A surface Ru atom (bonded to 9 Ru, and to Cl and Si of the adsorbate; level with the adsorbate-free surface's top heavy atom) beside reacted SiH2Cl2 (split into Cl2Si (on Ru) and 2 × H (on Ru)) on bare Ru(0001) (coverage 0.99 per nm²) was studied in r²SCAN on r²SCAN+rVV10 geometries (remark: other products may be lower), where its Bader charge of Ru (ground state) equals 0.07 e and its Bader charge of Ru (with the core hole, counting its charge) equals -0.21 e.